Simulation summary

* gallium(III) nitride, platinum substituting for gallium, defect charge -1, spin magnetic moment 2 μB: DFT (PBEsol) (remark: its small supercell probably lowers the symmetry) Pt self-force constant along the softest principal axis 6.8 eV/Å², Pt self-force constant in the principal direction of intermediate stiffness 7.0 eV/Å², Pt self-force constant along the stiffest principal axis 14.5 eV/Å²